Simulation summary

3R-NbSe2 in R3m | r2SCAN+rVV10 | phonon contribution to the Helmholtz free energy (T = 50 K) 32 meV atom⁻¹ | phonon contribution to the Helmholtz free energy (T = 100 K) 29 meV atom⁻¹ | phonon contribution to the Helmholtz free energy (T = 200 K) 12 meV atom⁻¹ | phonon contribution to the Helmholtz free energy (T = 298 K) -17 meV atom⁻¹ | phonon contribution to the Helmholtz free energy (T = 600 K) -146 meV atom⁻¹ | phonon contribution to the Helmholtz free energy (T = 1000 K) -376 meV atom⁻¹
Na3VOS3 in Cmc2_1 | r²SCAN | phonon contribution to the Helmholtz free energy (T = 50 K) 43 meV atom⁻¹ | phonon contribution to the Helmholtz free energy (T = 100 K) 40 meV atom⁻¹ | phonon contribution to the Helmholtz free energy (T = 200 K) 23 meV atom⁻¹ | phonon contribution to the Helmholtz free energy (T = 298 K) -3 meV atom⁻¹ | phonon contribution to the Helmholtz free energy (T = 600 K) -125 meV atom⁻¹ | phonon contribution to the Helmholtz free energy (T = 1000 K) -343 meV atom⁻¹